(C$_{10}$H$_{10}$N$_2$)(C$_4$O$_4$) (P$\bar{1}$) was studied in r2SCAN with spin–orbit coupling, where its spin-orbit-induced spin splitting in the valence band equals 0.00 meV, its spin-splitting parameter α of the valence band equals 0.00 eV Å, its spin-orbit-induced spin splitting in the conduction band equals 0.00 meV and its spin-splitting strength α in the conduction band equals 0.00 eV Å.
LiThF5 (I41/a) was studied in r²SCAN, where its 11 component of the elastic stiffness tensor in Voigt notation equals 119 GPa, its 12 component of the elastic stiffness tensor in Voigt notation equals 63.8 GPa, its 13 component of the elastic stiffness tensor in Voigt notation equals 64.3 GPa, its 33 component of the elastic stiffness tensor in Voigt notation equals 119 GPa, its 44 component of the elastic stiffness tensor in Voigt notation equals 50.1 GPa and its 66 component of the elastic stiffness tensor in Voigt notation equals 53.8 GPa.